Within GGA-PBEsol, Ti2TaNbC3 (R3m) is found to have a N(E) within ~0.2 eV of E_F of 0.538 states/eV per atom.

In-site Ga (Ga_In) in LaNi2In (Pmma) (1-in-8 replacement) was studied in r²SCAN, where its N(E) within ~0.4 eV of E_F equals 0.647 states/eV per atom.

MgBe2Hg9S6Te6 (Cm) was studied in r²SCAN, where its mixing energy relative to BeHg3S2Te2 and MgHg3S2Te2 in the R3m structure equals -5.817 meV per atom.

Within PBEsol+D3(BJ), Tl-site Mg (Mg_Tl) in TlGaO2 (Ima2) (1-in-8 replacement) is found to have a net spin magnetisation per cell of 1 μ_B and a largest local spin magnetic moment μ_spin of 0.271 μ_B.

Within GGA-PBEsol, MoCrAsP3 (Cm) is found to have a N(E) within ~0.4 eV of E_F of 0.379 states/eV per atom and a mixing energy relative to MoCrAs4 and MoCrP4 in the Cm structure of 33.44 meV per atom.

Within GGA-PBEsol, the (010) surface of HfMnO4 (P2/c) (5.1 Å film) (remark: not the ground state) is found to have an electron affinity (EA) of 5.88 eV.

Within PET-OMAD-S (machine-learned potential), a neutral Ga-on-P antisite defect (Ga_P) (site 2 of 2) in Ga4NP2As (Pm) (supercell size: 32 atoms, reference: pure elements) is found to have a ΔE_f of 2.20 eV.

A neutral Cu self-interstitial (Cu_i) in ScCu6O8 (Fm-3m) (supercell of 60 atoms) was studied in HSE06, where its N(E) within ~0.4 eV of E_F equals 0.323 states/eV per atom.

A (110)-oriented surface of CoPt2Ni (P4/mmm) (thickness t = 5.7 Å) was studied in PBEsol+DMFT, where its highest long-lived on-site d-electron moment in the paramagnetic (PM) phase equals 1.872 μ_B and its largest instantaneous d-shell magnetic moment equals 2.008 μ_B.

Within HSE06, a (110)-oriented surface of Ru2Ir3Zn (P4/mmm) (thickness t = 11.5 Å) is found to have a N(E) within ~0.2 eV of E_F of 0.704 states/eV per atom.

Within PET-MAD-S 1.6 (machine-learned potential), Fr2TeCl6 (Fm-3m) is found to have a ΔH_f of -1.55 eV/atom.

The (10-10) surface of Mg3Y2Au4 (P-3m1) (4.1 Å film) was studied in r2SCAN+D3(BJ), where its N(E) within ~0.2 eV of E_F equals 0.533 states/eV per atom.

Within GGA-PBEsol, MoRu7 (P-6m2) (remark: without LO-TO splitting) is found to have a highest optical phonon frequency at Γ of 262 cm⁻¹.

SrCaPdNiAs4 (P1) was studied in MACE-MPA-0 (machine-learned potential), where its ΔH_f equals -0.74 eV/atom.

A film, in (001) orientation, of Fe4Zn3 (approximately 10 Å thick, {100} in cubic notation, with silver replacing the outermost zinc) was studied in r²SCAN, where its work function equals 4.27 eV.

Within HSE12, a film, in (001) orientation, of CaIn2Ir4Sn4 (around 14 Å in thickness, indices relative to the ordered structure's axes, outermost Sn exchanged for Ge) is found to have a calculated bandgap energy of 0.00 eV.